Calculated properties

HSE06 predicts that Si-site Rh (RhSi) in β-Si3N4 (net spin moment: 3 μB for charge -2, 2 μB for charge -3, metastable defect configuration for charge -3) (remark: one charge is never the lowest (negative U); such values missed their lab check) has an emission FWHM at 0 K for hole capture in charge state -3 of 0.50 eV.

HSE06 gives Hf-site Rh (RhHf) in m-HfO2 (μ_tot(q = -1) = 0 μB, μ_tot(q = -2) = 1 μB) (remark: the host also self-traps holes; such values missed their lab check) an emission FWHM at 0 K for hole capture in charge state -2 of 0.57 eV.

r²SCAN predicts that the C vacancy complexed with Si-site Ga (VC–GaSi) in 4H-SiC (hk pair with h on the Si sublattice and k on the C sublattice, net magnetic moment 0 μB when the charge is +1 and 1 μB when it is 0) (remark: such values missed their lab check) has an emission linewidth at 0 K for electron capture by the +1 charge state of 0.35 eV and an emission FWHM at 0 K for hole capture in charge state 0 of 0.38 eV.

DD-r²SCAN gives a substitutional Se impurity (SeSi) in diamond cubic Si (μ_tot(q = +2) = 0 μB, μ_tot(q = +1) = 1 μB) (remark: such values missed their lab check) an emission linewidth at 0 K for electron capture by the +2 charge state of 0.08 eV and an emission FWHM at 0 K for hole capture in charge state +1 of 0.08 eV.

HISS predicts that a native N interstitial (N(i)) in wurtzite GaN (μ_tot(q = +1) = 2 μB, μ_tot(q = 0) = 1 μB) (remark: such values missed their lab check) has an emission linewidth at 0 K for electron capture by the +1 charge state of 0.44 eV and an emission FWHM at 0 K for hole capture in charge state 0 of 0.53 eV.